Computed values

## columbite magnesium niobate, Mg vacancy diffusion, ion charge: 2, path: the easiest
r2SCAN on a learned potential's paths results
migration energy: 1.71 eV

## trigonal Cd2Na14O9 (P-3, No. 147), H interstitial (H_i)
r2SCAN with HSE06 band edges results
transition level ε(+1/0) measured from the VBM: 2.79 eV
transition level ε(+1/0) measured down from the CBM: 0.09 eV

## BiGaIr2S6 (P21/m), N on S's site, site 2e at 0.05 0.25 0.8, in the growth that favours it most
r2SCAN with HSE06 band edges results
charge-state +1 formation energy (EF at the VB maximum): 3.64 eV
charge-state 0 formation energy (EF at the VB maximum): 3.19 eV
charge-state -1 formation energy (EF at the VB maximum): 3.23 eV

## bulk 2H-tungsten disulfide, Fe_i diffusion, q=0, unpaired electrons: 2
CCSD(T) embedded in RPA+ results
remark: HSE06's gap at that k-point is only 0.33 eV in one structure, and the RPA is unsure at small gaps; The program warned of gap_may_close; The region's orbitals weren't clearly set apart from the rest in both structures, so the two regions may not be alike; It changes RPA+ by unusually much, and no larger region or basis confirmed that; The program warned of embedding_open_shell_cut, embedding_orbital_count_uncertain and gap_may_close; this method missed its lab check
activation energy for migration in the (0 0 1) plane: 1.08 eV

## monoclinic Cd2K3SbO6 (C2/m, No. 12), Mn dopant on a Sb site (Mn_Sb)
r2SCAN with HSE06 band edges results
transition level ε(+1/0) measured from the VBM: 0.81 eV
transition level ε(+1/0) measured down from the CBM: 2.52 eV
transition level ε(0/-1) measured from the VBM: 1.31 eV
transition level ε(0/-1) measured down from the CBM: 2.01 eV

## tetragonal Au2Sr4BaO8 (I4/mmm, No. 139), O self-interstitial (O_i)
HSE06 results
remark: further charges may be stable
transition level ε(0/-1) measured from the VBM: 0.73 eV
transition level ε(0/-1) measured down from the CBM: 2.29 eV
transition level ε(-1/-2) measured from the VBM: 1.72 eV
transition level ε(-1/-2) measured down from the CBM: 1.30 eV

## tetragonal In2CdGeAs4 (I-42m, No. 121), Li dopant on a Cd site (Li_Cd)
HSE06 results
transition level ε(0/-1) measured from the VBM: 0.02 eV
transition level ε(0/-1) measured down from the CBM: 0.45 eV

## rhombohedral Mn2Te2Se (R-3m, No. 166)
r2SCAN+rVV10 results
M_tot (monolayer): 8 μB per formula unit
layer thickness d (between outermost atomic centres): 6.41 angstrom
layer strain upon isolation from the bulk: -0.6 %
stacking period per layer in the parent crystal: 9.68 angstrom
shortest interlayer contact: 3.97 angstrom